{"compound": "bare Co(0001)", "system": "ordered monolayer of the thiol C6H5F9S (R-SH → RS* + ½ H2, R = 1H,1H,2H,2H-perfluorohexyl), 3.17 molecules per nm², 1 per cell", "method": "r2SCAN+rVV10 on rev-vdW-DF2 geometries", "remark": "not checked against measurements; uncertain by about 0.2 μB", "ΔM_spin of the FM slab upon adsorption [μB per molecule]": 0.2}
{"compound": "pristine (111) facet of Ni", "system": "ordered monolayer of the amine C4H11N (R-NH2 → RNH2*, R = butyl), 4.81 molecules per nm², 1 per cell", "method": "optB88-vdW on rev-vdW-DF2 geometries", "remark": "not checked against measurements; uncertain by about 0.2 μB", "ΔM_spin of the FM slab upon adsorption [μB per molecule]": -0.2}